DFT results

Q: What does r²SCAN give for the fcc Ir(111) / D023 Al3Zr(114) junction (listed from the bottom up, matched at 28:3 surface cells, strained by up to 1.4%, each crystal's close-packed rows turned from the last one's by 13°) (remark: an idealized interface)?
A: The interlayer spacing between the lower Ir and the upper Al3Zr is 2.21 Å, the interfacial Ir-Al bond length (shortest), lower Ir and upper Al3Zr is 2.41 Å and the interfacial Ir-Zr bond length (shortest), lower Ir and upper Al3Zr is 2.57 Å.

Task: estimate the r2SCAN with HSE06 band edges result for a Si interstitial defect in rutile MgF2 (space group P42/mnm, tetragonal) (remark: a lower state may be missing; a charge may not be stable; an unsure finite-size correction; the host's gap may be too narrow).
Answer: (2-/3-) defect level above the top of the valence band 9.27 eV and (2-/3-) defect level below the bottom of the conduction band 0.20 eV